DFT results

Within PBEsol, diffusion of the Co vacancy along the coincidence interface of B20 CoSi(001) with Ru(0001) (5:15 interface supercell, azimuthal rotation 11.6°, misfit strain of 2.5% and -1.4% taken up by Ru) (remark: the same calculation in r2SCAN missed its lab check; an idealized interface; not relaxed in its magnetic state; the saddle's electronic state is unsure; the interface was relaxed in a higher electronic state) is found to have an excess migration barrier over bulk for the easiest direction of -0.71 eV and a migration barrier in the easiest direction minus the bulk's, plus the segregation energy of -1.40 eV.
Within PBEsol, diffusion of the interstitial B along the Σ5 (210)[001] symmetric tilt grain boundary in fluorite NiSi2 (remark: not checked against measurements; a path might leave an antisite behind; some host atoms leave their sites in the lowest form) is found to have an excess migration barrier over bulk for the easiest direction of 1.64 eV and a migration barrier in the easiest direction minus the bulk's, plus the segregation energy of -1.66 eV.